Simulation summary

compound & symmetry & case & theory & remark & result & measured \\
\hline
Al4TeSeS2 & P3m1 & +1% biaxial strain in the (0001) plane & PBE+D3(BJ) & - & lowest optical phonon at the zone centre (negative if imaginary) 25.47 cm⁻¹ & - \\
ordered In0.25Al0.75N & P3m1 & biaxially strained by -1.5% in the (0001) plane & DFT-PBEsol & - & lowest optical phonon at the zone centre (negative if imaginary) 92.56 cm⁻¹ & - \\
Pb2HfZrO6 & I4/m & - & SevenNet-l3i5 (machine-learned potential) & - & lowest optical phonon at the zone centre (negative if imaginary) -86.03 cm⁻¹ & - \\
VNiSi & P-62m & - & PET-OMat-S (machine-learned potential) & not the ground state & lowest optical phonon at the zone centre (negative if imaginary) 138.0 cm⁻¹ & - \\
Li2MgZrO4 & I-4m2 & -0.8% uniaxial deformation along [001] & PET-MAD-S 1.6 (machine-learned potential) & - & lowest optical phonon at the zone centre (negative if imaginary) -84.47 cm⁻¹ & - \\
BaCl2 & Pnma & keeping the BaBr2 lattice & DFT (r2SCAN) & - & lowest optical phonon at the zone centre (negative if imaginary) 22.99 cm⁻¹; mean electronic relative permittivity 2.760; long-wavelength refractive index (mean over directions) 1.661 & unstrained BaCl2 (α, Pnma): refractive index = 1.73 (at 589 nm) \\
GaP & R-3m & - & DFT (LDA) & - & lowest optical phonon at the zone centre (negative if imaginary) 73.59 cm⁻¹ & - \\
ceria (CeO2) & Fm-3m & - & PET-OMat-S (machine-learned potential) & - & lowest optical phonon at the zone centre (negative if imaginary) 261.7 cm⁻¹ & - \\
Cu2GaAlO4 & P-3m1 & - & r²SCAN+rVV10 & - & lowest optical phonon at the zone centre (negative if imaginary) 62.04 cm⁻¹ & - \\
SrMgTi2O6 & I-42m & - & DFT-PBEsol & - & lowest optical phonon at the zone centre (negative if imaginary) -172.0 cm⁻¹ & - \\
LiAgTa2O6 & R3 & - & MACE-MPA-0 (machine-learned potential) & - & lowest optical phonon at the zone centre (negative if imaginary) 62.77 cm⁻¹ & - \\
ordered W0.25Mo0.75 & Cmmm & -4.5% uniaxial deformation along [010] & EAM (force field) & - & lowest optical phonon at the zone centre (negative if imaginary) 91.08 cm⁻¹ & - \\
hcp Fe & - & +3% uniaxial deformation along [11-20] & PET-OMAD-S (machine-learned potential) & - & lowest optical phonon at the zone centre (negative if imaginary) 249.4 cm⁻¹ & - \\
Y3Sc4N7 & C2/m & C2/m ordering, 48% unlike pairs & PET-OMAD-S (machine-learned potential) & - & lowest optical phonon at the zone centre (negative if imaginary) 144.4 cm⁻¹ & - \\
YPt3B & R-3m & - & DFT-PBEsol & - & lowest optical phonon at the zone centre (negative if imaginary) -127.7 cm⁻¹ & - \\
LiBaBi & P-62m & - & SevenNet-0 (machine-learned potential) & - & lowest optical phonon at the zone centre (negative if imaginary) 27.63 cm⁻¹ & - \\